At the PBE0-D4//rev-vdW-DF2 level, solid Mo(C4H7)(C5H5)(CO)2 (C4H7 has SMILES C=C([CH2-])C) (molecular solid in P21/c, primitive cell of 4 formula units, assumed to pack like the corresponding chromium compound) (remark: the same calculation in rev-vdW-DF2 missed its lab check on differences between like compounds) shows a solid-to-gas enthalpy change at 298 K of 85.9 kJ/mol.

According to PBE0-D4//rev-vdW-DF2, Ga(iPr-guan)3(s) (molecular solid in P-1, primitive cell of 2 formula units, assumed to pack like the corresponding indium compound) (remark: the same calculation in rev-vdW-DF2 missed its lab check on differences between like compounds) has a solid-to-gas enthalpy change at 298 K of 117.5 kJ/mol.

At the rev-vdW-DF2 level, solid Sn(C7H11N2)2 (C7H11N2 has SMILES CN(C)Cc1ccc[n-]1) (molecular crystal, space group P21/c, 4 formula units per primitive cell) (remark: this method missed its lab check on differences between like compounds; this functional's sublimation energies depend on the pseudopotentials) shows a solid-to-gas enthalpy change at 298 K of 123.9 kJ/mol.

At the rev-vdW-DF2 level, the sublimation Li2(hmds)2(C4H10O)2(s) → Li2(hmds)2(C4H10O)2(g) (C4H10O has SMILES CCOCC) (molecular crystal, space group P-4n2, 2 formula units per primitive cell) (remark: this method missed its lab check on differences between like compounds; this functional's sublimation energies depend on the pseudopotentials) shows a solid-to-gas enthalpy change at 298 K of 151.0 kJ/mol.

At the PBE0-D4//rev-vdW-DF2 level, the sublimation 1/2 Ga2(C7H10F6NO2)2(Me)4(s) → GaC9F6H16NO2(g) (C7H10F6NO2 has SMILES COCCNCC([O-])(C(F)(F)F)C(F)(F)F) (molecular solid in P21/c, primitive cell of 2 formula units, assumed to pack like the corresponding indium compound) (remark: the same calculation in rev-vdW-DF2 missed its lab check on differences between like compounds; the molecule's bonds changed as the crystal relaxed, so its structure may be wrong; the molecule's bonding changes as it leaves the crystal) shows a solid-to-gas enthalpy change at 298 K of 92.1 kJ/mol.